Computed values

reaction Rh(MeCp)(chd)* → Rh(cyclo[C(CH2)CHCHCHCH])(chd)* + H* on Rh(111) precovered with 10.2 H per nm², 1.57 nm² cell, chd: 1,3-cyclohexadiene by RPBE//rev-vdW-DF2 -> coverage-induced shift of the transition-state energy from its clean-surface value, both relative to the gas phase 0.25 eV